r²SCAN+D3 run on β-zirconium nitride bromide finished: theoretical lowest direct bandgap = 2.35 eV